First-principles data

[r²SCAN+U] orthorhombic U3O8 in Ama2: formation energy per atom = -3.37 eV/atom [measured: U3O8 (alpha): formation enthalpy = -3574.8 kJ/mol (298 K)]
[PBE+U] monoclinic Ag5Zn2Fe3O10 in C2/m: formation energy per atom = -1.06 eV/atom
[r²SCAN] Y4Cu3Al5 in C2/m: formation energy per atom = -0.46 eV/atom
[r²SCAN+U] tetragonal Ba2CoNbO6 in P4/mbm: formation energy per atom = -2.77 eV/atom
[r²SCAN] B-V2O5 in C2/c: formation energy per atom = -2.43 eV/atom [measured: V2O5 (Pmmn): formation enthalpy = -373 kcal/mol, or -2.31 eV/atom (298 K)]
[r²SCAN+U+rVV10] BiMnO3 in Pnma: formation energy per atom = -1.70 eV/atom
[r²SCAN] orthorhombic TcSiB in Pnma: formation energy per atom = -0.43 eV/atom
[PBE] Hf3Ti2N4Cl2 in P-3m1: formation energy per atom = -1.64 eV/atom
[PBE] orthorhombic LuNiAl2 in Cmcm: formation energy per atom = -0.64 eV/atom
[r²SCAN] Th7Al13 in P-6: formation energy per atom = -0.42 eV/atom
[r²SCAN] rhombohedral ScNbN2 in R-3m: formation energy per atom = -1.74 eV/atom
[rev-vdW-DF2] orthorhombic BaPbO2 in Pmn21: formation energy per atom = -1.94 eV/atom